DFT results

VW₂Si₆ (space group #139), (110) surface plane, 6.7 Å film / r2SCAN / density of states within about 0.2 eV of the Fermi level: 0.724 states/eV per atom
TiV2Mo (space group F-43m), (110) surface, 6.5 Å film / PBEsol / density of states within about 0.2 eV of the Fermi level: 1.521 states/eV per atom
PdAu₂Sn₄ (space group #12), (010) surface plane, 4.2 Å film / HSE06 / density of states within about 0.2 eV of the Fermi level: 0.448 states/eV per atom
InAl₂C (space group #194), (10-10) surface plane, 5.4 Å film / PBEsol / density of states within about 0.2 eV of the Fermi level: 0.223 states/eV per atom
Mg₂ZrTi (space group #99), (110) surface plane, 6.3 Å film / LDA / density of states within about 0.2 eV of the Fermi level: 1.462 states/eV per atom
SrMg₂Pt (space group #160) / PBEsol / density of states within about 0.2 eV of the Fermi level: 0.551 states/eV per atom / mean Fermi velocity: 5.825 10⁵ m/s / shear modulus (Hill average): 16.05 GPa / Young's modulus (Hill average): 42.62 GPa / elastic constant C11: 79.49 GPa / elastic constant C12: 47.22 GPa
Ta₅Mo₄Ni (space group #123), (110) surface plane, 4.5 Å film / r2SCAN / density of states within about 0.2 eV of the Fermi level: 1.035 states/eV per atom
Fe3B4 (space group Immm) / PBEsol / density of states within about 0.2 eV of the Fermi level: 0.586 states/eV per atom / spin polarisation near the Fermi level: -34.35 % / shear modulus (Hill average): 145.2 GPa / Young's modulus (Hill average): 374.1 GPa / largest spin moment on one atom: 1.175 μB / Poisson's ratio (Hill average): 0.288
LaIr2SnSb (space group P4/nmm) / LDA / density of states within about 0.2 eV of the Fermi level: 0.646 states/eV per atom
MnFe2PdNi2 (space group P4mm), (110) surface, 7.4 Å film / PBEsol / density of states within about 0.2 eV of the Fermi level: 0.844 states/eV per atom / spin polarisation near the Fermi level: -60.15 % / largest spin moment on one atom: 4.006 μB
Mg3Rh2Zn4 (space group C2/m), (100) surface, 4.2 Å film / r2SCAN / density of states within about 0.2 eV of the Fermi level: 0.504 states/eV per atom
niobium(IV) sulfide (space group #166), two-dimensional structure, 2 layers / rev-vdW-DF2 / density of states within about 0.2 eV of the Fermi level: 0.622 states/eV per atom
YTi₂Co₂ (space group #139), (100) surface plane, 4.1 Å film / HISS / density of states within about 0.2 eV of the Fermi level: 0.424 states/eV per atom
Ba4Mg5Y (space group P4/mmm), (110) surface, 11.6 Å film / optB88-vdW / density of states within about 0.2 eV of the Fermi level: 1.002 states/eV per atom
SrMgAgSn₂ (space group #119), (100) surface plane, 11.5 Å film / BEEF-vdW / density of states within about 0.2 eV of the Fermi level: 0.330 states/eV per atom
Sc₂ZnN (space group #63), (001) surface plane, 8.8 Å film / GAM / density of states within about 0.2 eV of the Fermi level: 0.847 states/eV per atom